| formula | symmetry | case | method | remark | result |
|---|---|---|---|---|---|
| tetragonal Ti3GaC | P4/mbm | (100)-oriented surface, 11.6-Å-thick slab | mBEEF | - | work function Φ 2.7 eV |
| SiAsS | - | neutral As-on-S antisite in a sheet, 36-atom cell | r2SCAN meta-GGA | - | electron affinity 4.9 eV |
| orthorhombic Sc2RhPd | Immm | - | HSE06 hybrid DFT | - | volume per atom 17 Å^3/atom |
| HfNbTe4 | P-3m1 | - | r2SCAN+D3(BJ) | - | a-axis lattice constant 3.821 Å; lattice parameter c 13.59 Å |
| trigonal Ta2MoCo9 | P-3m1 | - | DFT (PBEsol) | - | volume per atom 11 Å^3/atom |
| monoclinic YSc4In3N8 | C2/m | P substituting for N (next to 2 In, 2 Sc and 2 Y), 1 in every 16 substituted | SevenNet-0 (machine-learned potential) | - | substitution energy 2.7 eV |
| Gadox (Gd2O2S) | - | (11-20)-oriented surface, 5.7-Å-thick slab | PBEsol+SOC | - | largest single-site spin moment (m_max) 6.735 Bohr magnetons; maximum magnitude of the site-projected orbital moment 0.029 Bohr magnetons |
| tetragonal InSn2 | I4/mmm | - | r2SCAN meta-GGA | - | volume per atom 27 Å^3/atom |
| rhombohedral K3CuC4N4 | R3c | neutral N-site vacancy (site 1 of 2), supercell size: 24 atoms, reference: pure elements | HSE06 hybrid DFT | - | formation enthalpy 5.6 eV |
| monoclinic ordered GaP0.5As0.25Sb0.25 | Pm | neutral Ga-on-As antisite, 32-site supercell | HSE06 hybrid DFT | doubtful | total magnetic moment per cell 0.500 Bohr magnetons; largest single-site spin moment (m_max) 0.060 Bohr magnetons |
| tetragonal TiMn2Al | P4/mmm | neutral Ti-on-Al antisite, 32-site supercell | r2SCAN meta-GGA | doubtful | mean radial displacement of the defect's first coordination shell (positive outward) 0.004 Å; maximum atomic displacement in the host lattice 0.076 Å |
| orthorhombic Pt2B | Fddd | (010)-oriented surface, 4.3-Å-thick slab | MS1 | doubtful | average DOS within approximately ±0.2 eV of the Fermi level 0.673 states/eV per atom |